PET-MAD-S 1.6 (machine-learned potential) predicts that carborundum (SiC) (space group P63/mmc) has a structural energy difference relative to the R3m form of 887.1 meV/atom.